Relaxed structures from a DFT study of interstitial Be at the As core of the 90° Shockley partial in BAs (F-43m)

They can include metastable forms and reference structures, such as a clean host or a free molecule. Learned potentials proposed many of the starting structures, and made any amorphous part.

The defect in the dipole's cell (As288B288Be, charge -2), relaxed in r2SCAN:
577
Lattice="16.5858 -16.6472 0.0114 18.557 16.6472 -0.0169 0 0 13.5337" pbc="T T T"
As 17.343 -14.207 0.033
B 19.25 -13.496 0.031
As 13.293 -11.449 0.019
As 19.158 -11.425 0.021
B 15.244 -10.74 0.023
B 21.072 -10.704 0.014
As 9.283 -8.692 0.015
As 15.205 -8.659 0.018
As 21.038 -8.653 0.011
B 17.162 -7.966 0.017
As 17.177 -5.89 0.017
As 22.973 -5.928 0.002
B 24.912 -5.288 0.012
B 7.26 -5.175 0.011
B 13.262 -5.178 0.012
B 19.138 -5.201 0.014
As 24.938 -3.26 0.016
As 7.194 -3.081 0.007
As 13.339 -3.09 0.015
As 19.218 -3.128 0.017
B 26.854 -2.579 0.01
B 3.225 -2.431 0.031
B 15.351 -2.415 0.017
B 21.184 -2.445 0.009
As 21.368 -0.371 0.001
As 32.371 -0.368 -0.001
As 15.566 -0.339 0.033
B 30.412 0.297 -0.003
B 17.55 0.35 0.021
As 17.787 2.424 0.017
As 30.005 2.364 0.014
As 6.496 2.489 0.01
As 12.061 2.557 0.026
B 19.778 3.114 0.016
B 31.947 3.12 0.015
B 13.996 3.184 0.012
As 14.074 5.235 0.006
As 19.887 5.19 0.011
B 27.844 5.828 -0.001
B 16.018 5.908 0.007
B 21.873 5.869 0.01
As 16.053 7.968 0.004
As 21.906 7.956 0.007
B 12.193 8.643 -0.003
B 23.877 8.648 0.005
B 17.995 8.663 0.005
As 12.188 10.681 -0.008
As 17.98 10.734 0.004
As 23.862 10.745 0.003
B 14.112 11.383 -0.01
B 19.919 11.432 0.006
As 19.848 13.507 0.009
B 15.961 14.185 -0.004
As 3.012 -0.338 0.079
B 1.022 0.353 0.053
B 6.75 0.393 0.083
B 11.6 0.573 0.302
B 9.95 0.568 0.997
As 9.328 2.544 1.529
As 10.304 -3.009 1.594
B 7.366 5.972 1.645
As 14.422 -14.219 1.72
B 16.346 -13.503 1.722
As 16.244 -11.431 1.714
As 22.045 -11.395 1.697
B 12.263 -10.791 1.71
B 18.178 -10.731 1.711
As 12.239 -8.679 1.702
As 18.139 -8.66 1.708
As 23.932 -8.645 1.679
B 8.293 -7.972 1.707
B 14.213 -7.972 1.71
B 20.078 -7.961 1.704
B 25.876 -7.998 1.694
As 25.867 -5.97 1.698
As 14.228 -5.877 1.711
As 20.091 -5.897 1.705
As 8.292 -5.845 1.698
B 27.804 -5.329 1.702
B 16.21 -5.194 1.711
B 22.038 -5.218 1.698
B 10.281 -5.128 1.652
As 27.839 -3.293 1.703
As 22.103 -3.152 1.703
As 4.251 -3.106 1.723
As 16.29 -3.114 1.716
B 29.77 -2.575 1.706
B 24.055 -2.499 1.703
B 6.205 -2.367 1.734
B 12.383 -2.354 1.687
B 18.278 -2.426 1.712
Be 27.642 -0.874 1.704
As 29.655 -0.512 1.707
As 18.465 -0.351 1.721
As 24.177 -0.412 1.705
B 20.46 0.336 1.711
B 26.158 0.298 1.702
B 33.257 0.341 1.711
B 14.685 0.367 1.732
As 26.746 2.306 1.702
As 14.894 2.444 1.705
As 20.735 2.406 1.705
As 3.65 2.454 1.715
B 28.892 2.956 1.701
B 16.856 3.129 1.707
B 22.777 3.066 1.703
B 5.524 3.196 1.694
B 11.177 3.311 1.686
As 28.836 5.101 1.695
As 16.962 5.201 1.7
As 22.857 5.157 1.699
As 11.204 5.314 1.691
B 24.862 5.82 1.697
B 13.141 5.943 1.694
B 18.925 5.892 1.7
As 24.879 7.943 1.694
As 13.16 7.98 1.693
As 18.965 7.968 1.698
B 15.092 8.663 1.695
B 20.926 8.661 1.697
As 15.077 10.717 1.695
As 20.913 10.744 1.699
B 16.999 11.424 1.696
B 22.868 11.453 1.697
As 16.93 13.493 1.697
B 18.842 14.2 1.699
As 18.638 16.293 1.709
As 12.723 -0.282 1.772
B 3.982 0.375 1.781
As 6.045 -0.266 1.875
As 9.845 -0.237 3.031
B 9.405 -2.3 3.294
B 8.352 3.281 3.252
As 8.333 5.303 3.314
As 17.342 -14.206 3.415
B 19.25 -13.491 3.414
As 13.294 -11.452 3.402
As 19.158 -11.425 3.403
B 15.244 -10.743 3.403
B 21.076 -10.717 3.395
As 9.282 -8.692 3.396
As 15.207 -8.662 3.4
As 21.04 -8.66 3.393
B 11.251 -7.959 3.388
B 17.163 -7.968 3.399
B 22.971 -7.972 3.378
As 17.179 -5.892 3.399
As 22.973 -5.93 3.388
As 11.257 -5.839 3.372
B 24.912 -5.291 3.387
B 13.25 -5.162 3.402
B 19.139 -5.201 3.397
B 7.311 -5.116 3.399
As 24.937 -3.261 3.389
As 30.664 -3.213 3.423
As 13.305 -3.065 3.412
As 19.221 -3.128 3.4
As 7.301 -2.978 3.396
B 26.854 -2.583 3.397
B 3.206 -2.435 3.408
B 15.332 -2.408 3.411
B 21.186 -2.444 3.4
As 21.37 -0.371 3.415
As 32.373 -0.368 3.424
As 2.983 -0.341 3.425
As 15.536 -0.332 3.449
B 23.354 0.286 3.448
B 30.412 0.296 3.418
B 1.009 0.353 3.411
B 11.786 0.397 3.446
B 17.536 0.353 3.423
As 23.722 2.349 3.423
As 17.787 2.425 3.4
As 30.004 2.364 3.39
As 12.024 2.485 3.374
As 6.474 2.558 3.399
B 25.821 2.992 3.428
B 13.972 3.147 3.393
B 19.779 3.116 3.394
B 31.948 3.119 3.388
As 25.847 5.113 3.407
As 14.062 5.214 3.387
As 19.89 5.194 3.39
B 27.845 5.828 3.39
B 16.011 5.896 3.391
B 21.878 5.875 3.388
B 10.252 5.974 3.375
As 10.253 7.997 3.382
As 16.047 7.961 3.388
As 21.915 7.967 3.386
B 12.194 8.65 3.384
B 17.991 8.658 3.389
B 23.892 8.666 3.384
As 12.19 10.685 3.391
As 17.975 10.73 3.389
As 23.89 10.779 3.384
B 14.113 11.385 3.398
B 19.913 11.428 3.389
As 19.837 13.503 3.391
B 15.963 14.186 3.399
As 26.568 -0.544 3.589
B 6.932 0.563 3.7
B 8.574 0.56 4.407
As 9.192 2.525 4.93
As 10.291 -3.009 5.044
B 7.373 5.959 5.031
As 14.412 -14.222 5.108
B 16.339 -13.507 5.106
As 16.24 -11.434 5.099
As 22.041 -11.387 5.094
B 12.287 -10.754 5.091
B 18.175 -10.734 5.096
As 12.254 -8.66 5.082
As 18.135 -8.664 5.092
As 23.936 -8.648 5.064
B 8.291 -7.977 5.088
B 14.222 -7.962 5.09
B 20.074 -7.969 5.086
B 25.873 -7.981 5.08
As 25.868 -5.951 5.085
As 8.292 -5.852 5.087
As 14.236 -5.875 5.088
As 20.085 -5.907 5.088
B 27.803 -5.289 5.084
B 16.215 -5.194 5.09
B 22.027 -5.233 5.083
B 10.274 -5.13 5.069
As 27.796 -3.255 5.085
As 22.087 -3.179 5.089
As 4.231 -3.124 5.09
As 16.298 -3.117 5.093
B 24.029 -2.557 5.094
B 29.667 -2.498 5.09
B 6.164 -2.371 5.087
B 18.282 -2.426 5.091
B 12.334 -2.349 5.125
As 18.471 -0.35 5.098
As 29.505 -0.409 5.101
B 20.442 0.343 5.092
B 27.571 0.315 5.129
B 33.281 0.343 5.112
B 3.858 0.37 5.13
As 26.998 2.345 5.098
As 14.878 2.443 5.095
As 20.719 2.413 5.088
As 3.645 2.46 5.096
B 16.851 3.124 5.089
B 22.741 3.089 5.088
B 28.973 3.08 5.09
B 5.527 3.215 5.096
B 11.128 3.182 5.061
As 11.177 5.242 5.062
As 16.96 5.199 5.084
As 22.845 5.172 5.083
As 28.886 5.164 5.08
B 24.847 5.846 5.081
B 13.12 5.909 5.076
B 18.925 5.888 5.083
As 13.147 7.961 5.076
As 18.964 7.964 5.08
As 24.873 7.954 5.077
B 15.087 8.646 5.081
B 20.924 8.654 5.079
As 15.076 10.701 5.085
As 20.909 10.736 5.078
B 16.999 11.42 5.082
B 22.861 11.44 5.076
As 16.936 13.492 5.089
B 18.851 14.2 5.089
As 18.667 16.295 5.102
As 24.244 -0.534 5.152
As 5.807 -0.287 5.178
As 12.489 -0.258 5.247
B 14.565 0.373 5.153
As 8.68 -0.266 6.409
B 9.138 -2.33 6.668
As 26.683 -0.574 6.7
B 8.349 3.261 6.663
As 8.324 5.289 6.718
As 17.344 -14.207 6.802
B 19.251 -13.495 6.798
As 13.291 -11.451 6.788
As 19.159 -11.425 6.788
B 15.242 -10.741 6.79
B 21.072 -10.704 6.782
As 9.282 -8.692 6.782
As 15.205 -8.659 6.785
As 21.038 -8.653 6.778
B 11.256 -7.97 6.77
B 17.161 -7.967 6.784
B 22.97 -7.97 6.76
As 11.27 -5.861 6.754
As 17.176 -5.891 6.784
As 22.974 -5.929 6.771
B 24.914 -5.292 6.784
B 7.26 -5.175 6.778
B 13.261 -5.178 6.779
B 19.136 -5.202 6.781
As 24.938 -3.264 6.785
As 30.636 -3.192 6.781
As 7.195 -3.081 6.773
As 13.338 -3.09 6.781
As 19.214 -3.129 6.785
B 26.853 -2.588 6.772
B 3.226 -2.431 6.799
B 15.349 -2.415 6.783
B 21.178 -2.443 6.78
As 21.339 -0.367 6.782
As 32.338 -0.37 6.791
As 3.013 -0.338 6.848
As 15.562 -0.339 6.796
B 23.304 0.291 6.776
B 30.367 0.284 6.814
B 1.026 0.354 6.824
B 6.75 0.393 6.849
B 17.543 0.351 6.784
As 17.784 2.424 6.782
As 23.709 2.351 6.759
As 30 2.359 6.791
As 6.497 2.489 6.777
As 12.061 2.557 6.793
B 25.816 2.996 6.753
B 19.774 3.116 6.781
B 31.942 3.119 6.786
B 13.996 3.184 6.778
As 25.843 5.116 6.757
As 14.074 5.235 6.773
As 19.886 5.191 6.777
B 27.842 5.829 6.767
B 16.018 5.908 6.775
B 21.871 5.871 6.776
B 10.25 5.955 6.75
As 10.252 7.987 6.755
As 16.053 7.968 6.774
As 21.906 7.957 6.773
B 23.877 8.648 6.771
B 12.19 8.651 6.764
B 17.995 8.662 6.773
As 12.181 10.692 6.767
As 17.98 10.733 6.774
As 23.862 10.746 6.769
B 14.102 11.398 6.763
B 19.919 11.431 6.773
As 19.849 13.507 6.779
B 15.945 14.188 6.772
B 11.6 0.573 7.068
B 9.95 0.568 7.763
As 9.328 2.544 8.296
As 23.933 -8.645 8.446
B 10.281 -5.128 8.419
As 10.304 -3.009 8.36
B 7.366 5.972 8.412
As 14.421 -14.22 8.487
B 16.344 -13.503 8.489
As 16.244 -11.431 8.481
As 22.045 -11.395 8.463
B 12.26 -10.79 8.477
B 18.177 -10.731 8.478
As 12.238 -8.679 8.469
As 18.139 -8.66 8.475
B 8.292 -7.971 8.473
B 14.212 -7.972 8.477
B 20.078 -7.961 8.471
B 25.876 -7.997 8.46
As 25.874 -5.97 8.465
As 14.227 -5.878 8.478
As 20.091 -5.897 8.472
As 8.292 -5.845 8.464
B 27.798 -5.289 8.469
B 16.208 -5.195 8.478
B 22.037 -5.217 8.464
As 27.801 -3.254 8.47
As 22.103 -3.151 8.47
As 4.253 -3.106 8.49
As 16.287 -3.115 8.483
B 24.053 -2.491 8.47
B 29.698 -2.514 8.473
B 6.207 -2.367 8.501
B 12.383 -2.354 8.454
B 18.273 -2.426 8.479
As 29.402 -0.478 8.476
As 24.167 -0.4 8.472
As 12.723 -0.282 8.538
As 18.445 -0.35 8.488
B 20.425 0.34 8.479
B 26.172 0.28 8.47
B 33.253 0.341 8.478
B 3.985 0.375 8.547
B 14.684 0.367 8.499
As 26.74 2.296 8.468
As 14.893 2.444 8.472
As 20.724 2.408 8.472
As 3.651 2.454 8.482
B 28.882 2.961 8.468
B 16.855 3.128 8.474
B 22.766 3.076 8.47
B 5.525 3.197 8.46
B 11.178 3.311 8.453
As 28.833 5.101 8.462
As 16.962 5.2 8.467
As 22.852 5.163 8.466
As 11.204 5.315 8.458
B 24.858 5.825 8.464
B 13.14 5.946 8.461
B 18.925 5.892 8.467
As 24.878 7.946 8.461
As 13.157 7.985 8.46
As 18.966 7.967 8.465
B 15.09 8.667 8.462
B 20.926 8.66 8.464
As 15.071 10.723 8.462
As 20.914 10.743 8.465
B 16.996 11.425 8.463
B 22.869 11.452 8.464
As 16.924 13.493 8.463
B 18.838 14.2 8.466
As 18.635 16.292 8.476
As 6.047 -0.266 8.642
As 9.845 -0.237 9.799
B 8.353 3.281 10.019
B 22.971 -7.972 10.144
As 11.256 -5.839 10.139
B 24.914 -5.293 10.149
B 9.405 -2.3 10.061
B 30.371 0.284 10.135
As 30.001 2.359 10.147
As 12.024 2.485 10.141
As 8.333 5.303 10.081
B 10.253 5.975 10.142
As 10.253 7.998 10.148
As 17.343 -14.206 10.18
B 19.251 -13.491 10.181
As 13.292 -11.453 10.167
As 19.158 -11.425 10.17
B 15.243 -10.743 10.17
B 21.076 -10.717 10.162
As 9.281 -8.692 10.163
As 15.206 -8.662 10.167
As 21.041 -8.66 10.16
B 11.251 -7.959 10.155
B 17.162 -7.968 10.166
As 17.178 -5.893 10.166
As 22.974 -5.93 10.153
B 13.25 -5.162 10.169
B 19.137 -5.201 10.164
B 7.312 -5.116 10.166
As 24.938 -3.265 10.153
As 30.639 -3.192 10.165
As 13.304 -3.065 10.179
As 19.218 -3.129 10.166
As 7.302 -2.978 10.164
B 26.853 -2.589 10.169
B 3.207 -2.435 10.173
B 15.331 -2.408 10.179
B 21.18 -2.443 10.163
As 26.692 -0.574 10.236
As 21.343 -0.367 10.168
As 32.343 -0.37 10.165
As 2.986 -0.341 10.19
As 15.533 -0.332 10.219
B 23.307 0.292 10.17
B 1.013 0.354 10.173
B 11.786 0.397 10.214
B 17.529 0.353 10.194
As 17.784 2.425 10.168
As 23.71 2.351 10.181
As 6.475 2.558 10.166
B 25.817 2.996 10.183
B 13.972 3.147 10.16
B 19.776 3.118 10.163
B 31.943 3.117 10.151
As 25.844 5.115 10.171
As 14.062 5.214 10.153
As 19.889 5.195 10.158
B 27.842 5.829 10.155
B 16.011 5.895 10.157
B 21.876 5.878 10.156
As 16.047 7.96 10.152
As 21.914 7.968 10.154
B 12.192 8.658 10.151
B 17.991 8.657 10.155
B 23.892 8.667 10.151
As 12.183 10.696 10.15
As 17.975 10.729 10.153
As 23.89 10.779 10.151
B 14.104 11.4 10.159
B 19.913 11.427 10.155
As 19.838 13.503 10.154
B 15.948 14.189 10.156
B 6.933 0.563 10.467
B 8.575 0.56 11.175
As 9.192 2.525 11.697
As 12.254 -8.66 11.848
As 23.936 -8.648 11.831
B 25.873 -7.981 11.846
As 25.868 -5.951 11.849
B 22.027 -5.233 11.846
B 10.274 -5.13 11.836
As 10.291 -3.009 11.812
B 24.03 -2.557 11.845
As 24.247 -0.533 11.792
As 29.508 -0.409 11.847
B 27.574 0.314 11.811
As 26.998 2.344 11.839
B 28.973 3.079 11.846
B 11.129 3.182 11.828
As 11.177 5.242 11.829
As 22.845 5.172 11.85
As 28.886 5.163 11.844
B 24.847 5.846 11.846
B 13.12 5.909 11.842
B 7.373 5.959 11.798
As 13.147 7.96 11.839
As 18.964 7.964 11.848
As 24.873 7.954 11.844
B 15.087 8.646 11.843
B 20.924 8.654 11.847
As 15.076 10.701 11.839
As 20.909 10.736 11.845
B 16.999 11.42 11.845
B 22.861 11.44 11.843
As 16.936 13.492 11.842
B 18.851 14.2 11.849
As 14.413 -14.222 11.867
B 16.34 -13.507 11.872
As 16.24 -11.434 11.864
As 22.041 -11.387 11.861
B 12.287 -10.754 11.857
B 18.175 -10.734 11.862
As 18.135 -8.664 11.858
B 8.291 -7.977 11.856
B 14.222 -7.962 11.856
B 20.074 -7.969 11.853
As 8.292 -5.852 11.854
As 14.236 -5.875 11.855
As 20.085 -5.907 11.854
B 27.803 -5.288 11.856
B 16.215 -5.194 11.857
As 27.796 -3.254 11.856
As 22.087 -3.179 11.85
As 4.231 -3.124 11.857
As 16.298 -3.117 11.86
B 29.668 -2.498 11.855
B 6.164 -2.371 11.854
B 18.283 -2.426 11.858
B 12.334 -2.349 11.893
As 18.472 -0.35 11.868
As 5.807 -0.287 11.945
B 20.442 0.343 11.858
B 33.282 0.343 11.85
B 3.858 0.37 11.896
B 14.565 0.373 11.922
As 14.878 2.443 11.863
As 20.719 2.413 11.855
As 3.645 2.46 11.862
B 16.851 3.124 11.857
B 22.742 3.089 11.851
B 5.527 3.215 11.862
As 16.96 5.199 11.851
B 18.925 5.888 11.851
As 18.668 16.295 11.857
As 12.489 -0.258 12.015
As 8.68 -0.266 13.177
B 9.137 -2.33 13.436
As 26.57 -0.541 13.352
B 8.349 3.261 13.43
B 11.257 -7.97 13.537
B 22.97 -7.969 13.527
As 11.271 -5.861 13.521
As 30.663 -3.215 13.524
B 23.354 0.284 13.496
As 23.722 2.349 13.516
B 25.822 2.992 13.508
As 25.847 5.114 13.52
As 8.324 5.288 13.485
B 10.25 5.954 13.517
As 10.251 7.986 13.52
